Simulation summary

PBE predicts that Ge1 Ir1 Ni1 Si1(100) (Pmn2_1, no. 31) (5.3 Å thick) has a mean distance to the nearest neighbour of 2.341 Å, a distance between the film's outermost nuclei of 3.533 Å and a shortest distance between two atoms of 2.295 Å.
PBE+D3(BJ) predicts that an ultrathin sheet of As2 Cl2 V1 Zr1 (Pm, no. 6) (layer count 1) has a mean distance to the nearest neighbour of 2.501 Å, a height between the outermost atoms of 3.272 Å, a lattice constant a of 3.464 Å and a lattice constant b of 6.062 Å.
PBE gives Hf1 O4 Zr1(100) (I-4m2, no. 119) (6.0 Å thick) a mean distance to the nearest neighbour of 1.995 Å, a distance between the film's outermost nuclei of 4.873 Å and a shortest distance between two atoms of 1.916 Å.
PBEsol gives a (100) film of InBi (about 12 Å thick, with As for the outermost Bi) a mean distance to the nearest neighbour of 2.866 Å, a height between the outermost atoms of 9.323 Å and a distance from a replaced site to the nearest atom of the rest of the film of 2.714 Å.
PBE gives Al1 As4 Ga3(010) (Cm, no. 8) (8.2 Å thick) a mean distance to the nearest neighbour of 2.474 Å, a distance between the film's outermost nuclei of 6.641 Å and a shortest distance between two atoms of 2.450 Å.
PBEsol predicts that P2 W1(100) (C2/m, no. 12) (11.1 Å thick) has a mean distance to the nearest neighbour of 2.404 Å, a distance between the film's outermost nuclei of 9.410 Å and a shortest distance between two atoms of 2.235 Å.
r2SCAN predicts that the (010) surface of Na5LiC6 (Imm2) (12.1 Å film) has a mean distance to the nearest neighbour of 1.876 Å, a distance between the film's outermost nuclei of 10.05 Å and a shortest distance between two atoms of 1.250 Å.
rev-vdW-DF2 predicts that a sheet of 3R-MoTe2 (R3m) (1 layer) has a mean distance to the nearest neighbour of 2.736 Å, a height between the outermost atoms of 3.632 Å and a lattice constant a of 3.544 Å.
PBE+D3(BJ) predicts that an ultrathin sheet of 1T-HfSe2 (P-3m1, no. 164) (4-layer slab) has a mean distance to the nearest neighbour of 2.671 Å, a height between the outermost atoms of 21.42 Å and a mean spacing of the layers of 6.081 Å.
PBE+D3(BJ) predicts that an ultrathin sheet of S2 Se2 Sn1 Zr1 (Pm, no. 6) (layer count 1) has a mean distance to the nearest neighbour of 2.581 Å, a height between the outermost atoms of 3.135 Å, a lattice constant a of 3.670 Å and a lattice constant b of 6.578 Å.
PBE+D3(BJ) gives an ultrathin sheet of hexagonal GaTe (3-layer slab) a mean distance to the nearest neighbour of 2.563 Å, a height between the outermost atoms of 21.70 Å and a mean spacing of the layers of 8.346 Å.
PBE+D3(BJ) gives a sheet of tetragonal BiOCl (P4/nmm) (1 layer) a mean distance to the nearest neighbour of 2.572 Å, a height between the outermost atoms of 5.378 Å and a lattice constant a of 3.865 Å.